Simulation summary

Within r²SCAN+D4+SOC, the (100) surface plane of LaAuZn₂In [I4̄m2, No. 119] (slab thickness = 6.5 Å) is found to have a work function of 3.6 eV. A neutral Ir vacancy in IrRh₂Ni₅ [I4/mmm, No. 139] (relative to the pure elements, supercell of 32 atoms) was studied in r²SCAN, where its formation enthalpy equals 1.4 eV. Measurements on SiC (phase not stated) find a Young's modulus of 450 GPa (bulk form). Measurements on SiC (α, P63mc) find a shear modulus of 178 GPa (ceramic, 298 K, sintered). Within PET-OMat-S (machine-learned potential), SiC [P4₂/mnm, No. 136] is found to have an isotropic shear modulus μ (Hill approximation) of 149.0 GPa, a VRH Young's modulus of 354.3 GPa, an elastic tensor component C11 of 353.8 GPa, an elastic tensor component C12 of 105.5 GPa, an elastic tensor component C13 of 77.40 GPa and an elastic tensor component C33 of 490.7 GPa. The (11-20) surface of InBi [P-6m2] (5.1 Å film) was studied in HSE (remark: doubtful: it includes the strain energy of another functional's geometry), where its surface energy γ equals 0.3 J m⁻². Within r²SCAN-L, CaAu5Ga2 [Immm] is found to have a density of electronic states g(E) within roughly 0.4 eV on either side of the Fermi level of 0.372 states/eV per atom. Within HSE, the (001) surface of TaW3Mo8 [Immm] (9.4 Å film) is found to have a density of electronic states g(E) within roughly 0.2 eV on either side of the Fermi level of 0.674 states/eV per atom. The (001) surface plane of Au₆Ag₅In [Immm, No. 71] (slab thickness = 18.2 Å) was studied in r²SCAN, where its computed band gap equals 0.0 eV. The (101) surface of V2Sn [I4/mmm] (9.1 Å film) was studied in r²SCAN (remark: doubtful), where its surface energy γ equals 1.6 J m⁻². Substitutional Cr on the Fe site in FeCo₂Ni [P4/mmm, No. 123] (substitution level 1/8) was studied in BEEF-vdW (remark: doubtful), where its density of electronic states g(E) within roughly 0.4 eV on either side of the Fermi level equals 0.966 states/eV per atom, its DOS spin polarization near EF equals -44.58 %, its M_tot per cell equals 44.68 μB and its largest atomic spin magnetic moment equals 2.634 μB. Ta₂Mn₇FeCd₂ [Pm, No. 6] was studied in GGA-PBEsol, where its D_calc equals 11.08 g/cc, its average nearest-neighbour interatomic distance equals 2.506 Å, its a equals 4.784 Å, its unit-cell parameter b equals 4.763 Å, its c-axis length equals 6.753 Å and its cell angle beta (conventional cell) equals 90.90 deg. Substitutional B on the Te site (12-fold site) in Pd₂₀Te₇ [R3̄, No. 148] (substitution level 1/7) was studied in r²SCAN, where its density of electronic states g(E) within roughly 0.4 eV on either side of the Fermi level equals 0.458 states/eV per atom. Within r²SCAN+SOC, Ca substituting for Sr in SrIrGe2 [C2/c] (1 in 8) is found to have a density of electronic states g(E) within roughly 0.4 eV on either side of the Fermi level of 0.444 states/eV per atom. Neutral interstitial H in Y₂ZnIn [Fm3̄m, No. 225] (simulation box of 32 atoms) was studied in MVS, where its density of electronic states g(E) within roughly 0.4 eV on either side of the Fermi level equals 0.500 states/eV per atom. Within HSE, substitutional As on the Bi site (site 2 of 2) in Y₃BiO₆ [R3̄, No. 148] (substitution level 1/4) is found to have a computed largest energy gap near the Fermi level of 4.055 eV and a computed highest occupied to lowest unoccupied eigenvalue gap of 4.055 eV. Within r²SCAN, W₄AlSe₈ [F4̄3m, No. 216] is found to have an a of 10.22 Å. Within r²SCAN+D3(BJ), a neutral Ga vacancy (site 2 of 5) in InGa₅Se₅S [Cm, No. 8] (relative to the pure elements, supercell of 36 atoms) is found to have a formation enthalpy of 3.4 eV.